cubic CdO2 (space group Pa-3), neutral Cd vacancy, 24-atom cell; r²SCAN (remark: doubtful: the moment doesn't fit the electron count, so bands are partly filled on this k-mesh); net spin magnetic moment per cell: 1.77 μ_B; highest spin moment of any atom: 0.129 μ_B
La1 Pt4 Zn6 (space group P-6m2); optB88-vdW; density of states N(E) averaged over approximately E_F ± 0.4 eV: 0.358 states/eV per atom
HfPdCuIn (space group F-43m), Au substituting for Pd, 1 in 8; MACE-MPA-0 (machine-learned potential); ΔE_sub: 0.7 eV
Ge1 Ni5 (space group C2/m), (100)-oriented surface, 14.7 Å slab; r²SCAN; surface formation energy: 2.3 J m⁻²
Sr2AuCu (space group P21/m), (010) surface, 6.7 Å film; r²SCAN; WF: 2.8 eV
W2TiMoS8 (space group P3m1), Bi substituting for Mo, 1 in 4; r2SCAN+rVV10+SOC; ΔE_sub: 6.7 eV
ordered ZnS0.2Se0.6Te0.2 (space group R3m); WC; calculated largest gap near E_F: 0.248 eV; calculated HOMO-LUMO energy gap ΔE_HL: 0.248 eV
Au1 Hf1 Pt2 (space group P4/mmm), (110)-oriented surface, 12.2 Å slab; DFT-LDA; WF: 5.2 eV
Li2 Na2 O4 Ru1 (space group C2/m), Mg replacing Li, 1/6 substitution; r2SCANh (remark: not the ground state; doubtful); calculated largest gap near E_F: 0.660 eV
V4Ru4Ir5 (space group I4/m); HSE; density of states N(E) averaged over approximately E_F ± 0.4 eV: 0.575 states/eV per atom
Ca2 P1 Rh3 (space group R-3m), neutral antisite Rh on the Ca sublattice, calculated in a cell of 24 atoms; vdW-DF-C09; density of states N(E) averaged over approximately E_F ± 0.4 eV: 0.712 states/eV per atom
Hf5 Te4 (space group I4/m), Ag replacing Hf (13-fold site), 1/15 substitution; r2SCAN+SOC; density of states N(E) averaged over approximately E_F ± 0.4 eV: 0.576 states/eV per atom
Ga2 In1 P3 (space group C2/m), (100)-oriented surface, 17.9 Å slab; GGA-PBEsol; surface formation energy: 0.8 J m⁻²
Cd2 Hg1 S6 Zn3 (space group P3m1), Cl replacing S (next to 1 Hg and 3 Zn), 1/18 substitution; r²SCAN (remark: doubtful: the moment doesn't fit the electron count, so bands are partly filled on this k-mesh); net spin magnetic moment per cell: 0.556 μ_B; highest spin moment of any atom: 0.041 μ_B
Al2 Ga3 P6 Sc1 (space group C222); r²SCAN; formation energy per atom: -0.7 eV per atom
Ga1 S3 Te4 Y8 (space group R-3m); HSE; density of states N(E) averaged over approximately E_F ± 0.4 eV: 0.307 states/eV per atom
B1 Li1 Mg1 N2 (space group I-4m2), neutral Mg vacancy, 45-atom cell, chemical potentials of the pure elements; SevenNet-l3i5 (machine-learned potential); ΔE_f: 5.0 eV
K1 Na2 P1 (space group Fm-3m), (110)-oriented surface, 10.1 Å slab; vdW-DF-cx (remark: doubtful: it includes the strain energy of another functional's geometry); surface formation energy: 0.5 J m⁻²
Al2 Co8 Nb1 Ti1 (space group P3m1), neutral antisite Ti on the Al sublattice (next to 3 Al, 12 Co and 1 Ti), calculated in a cell of 36 atoms; r²SCAN (remark: doubtful); density of states N(E) averaged over approximately E_F ± 0.4 eV: 1.035 states/eV per atom; degree of spin polarisation around E_F: -37.89 %; net spin magnetic moment per cell: 31.03 μ_B; highest spin moment of any atom: 1.835 μ_B
Mn6 Pd1 Rh5 (space group Cmmm), (010)-oriented surface, 19.1 Å slab; GGA-PBEsol; surface formation energy: 2.2 J m⁻²
U2PN2 (space group P-3m1), (10-11) surface, 11.6 Å film; SevenNet-0 (machine-learned potential); surface formation energy: 1.6 J m⁻²
ordered K1.25Li0.75O (space group P-43m); GGA-PBEsol (remark: doubtful: the cell and its end members may not have kept one structure); energy relative to the composition-weighted average of Li2O and K2O in their Fm-3m forms: 306.0 meV per atom
Zr2Ti2CrN5 (space group R3m), neutral Ti-on-Zr antisite (site 2 of 2), 40-atom cell; r²SCAN; average outward displacement of the defect's nearest neighbors: -0.061 angstrom; maximum displacement of a host atom from its unrelaxed position: 0.069 angstrom
Sc1 Sn2 Zr3 (space group P-4m2), Sb replacing Sn, 1/8 substitution; r²SCAN; density of states N(E) averaged over approximately E_F ± 0.4 eV: 0.809 states/eV per atom